Simulation summary

Compound & System & Functional & Remark & C-Zr distance in the product between the atoms that were meant to bond [Å] \\
\hline
β-phase ZrF₄(100) & ligand transfer F* + AlCl(CH3)2 → CH3* + AlFCl(CH3), which hands CH3 to a top Zr atom (originally bonded to 6 F; already with 2 CH3 in place of as many F), 1.54 nm² cell & r²SCAN+rVV10 & the ligand ends on another atom & 3.89 \\